MoSi2 (space group I4/mmm), (001) cleavage through a layer of substitutional Cr on Mo sites, C11b structure, 2.44 Cr per nm² or 1 per 4 primitive cells of the plane, neutral cell, cut between atomic planes 1.33 Å apart, with Si outermost on both sides by r2SCAN (remark: not checked against measurements) -> change in relaxed work of separation per Cr atom (bulk-to-surface segregation energy, negative if embrittling) -0.17 eV, relative change in relaxed work of separation with respect to the pure crystal -1.4 %, relaxed work of separation W_sep (both surfaces combined) 4.86 J m-2